Simulation summary

Crystal, Method, Remark, Result
adsorbed Mg monomer at a type-B step (triangular microfacet) on Rh(111), transition-state theory on PBEsol, the same calculation in r2SCAN+rVV10 missed its lab check on barriers, terrace diffusion hop rate per path at 25 °C 9.9e+10 s⁻¹
a single Ti adatom at a B step (with a triangular microfacet) of Cu(111), transition-state theory on PBEsol with r2SCAN+rVV10's prefactor, "the same calculation in r2SCAN+rVV10 missed its lab check on barriers; only a scale, as the barrier is under 3 kT", terrace diffusion hop rate per path at 25 °C 6.9e+11 s⁻¹; terrace diffusion hop rate per path at 100 °C 8.4e+11 s⁻¹; terrace diffusion hop rate per path at 250 °C 1e+12 s⁻¹; terrace diffusion hop rate per path at 400 °C 1.2e+12 s⁻¹
single Bi adatom at an A step (with a square microfacet) of Pd(111), transition-state theory on RPBE with PBEsol's prefactor, the same calculation in r2SCAN+rVV10 missed its lab check on barriers; the slab's magnetism may be an artefact, terrace diffusion hop rate per path at 25 °C 5e+10 s⁻¹
single Ti adatom at an A step (with a square microfacet) of Al(111), transition-state theory on RPBE with r2SCAN+rVV10's prefactor, "the same calculation in r2SCAN+rVV10 missed its lab check on barriers; the adatom is metastable, as it's lower once it enters or rearranges the surface; only a scale, as the barrier is under 3 kT", terrace diffusion hop rate per path at 250 °C 1.6e+11 s⁻¹; terrace diffusion hop rate per path at 400 °C 3e+11 s⁻¹